Calculated properties

According to HISS+SOC, a (100) slab of tetragonal BaMg2As2 in I4/mmm (film thickness 8.6 Å) has a valence band maximum below the vacuum level of 4.37 eV. At the r2SCAN meta-GGA level, a (100) slab of tetragonal Pb5SSe2Te2 in I4mm (film thickness 9.3 Å) shows a valence band maximum below the vacuum level of 4.62 eV. At the HSE03 level, a (110) slab of monoclinic Ta2S3 in P21/m (film thickness 8.6 Å) (remark: doubtful: this k-mesh is coarse for a metal) shows a valence band maximum below the vacuum level of 3.42 eV. According to HSE06 hybrid DFT, a (010) slab of monoclinic InGa2PSb2 in Cm (film thickness 8.5 Å) has a valence band maximum below the vacuum level of 5.09 eV. At the HSE06 hybrid DFT level, a (110) slab of triclinic Cs2ThH2S4 in P-1 (film thickness 6.5 Å) shows a valence band maximum below the vacuum level of 5.26 eV. At the TPSS level, a freestanding sheet of trigonal BiSeBr in P3m1 (thickness 1 layer) (remark: doubtful) shows a valence band maximum below the vacuum level of 6.24 eV. According to HSE12, a (111) slab of cubic Rb2ReI6 in Fm-3m (film thickness 13.0 Å) (remark: not the ground state) has a valence band maximum below the vacuum level of 6.33 eV. According to HSEsol, a (100) slab of monoclinic Bi2Se3 in P21/m (film thickness 14.4 Å) has a valence band maximum below the vacuum level of 6.08 eV.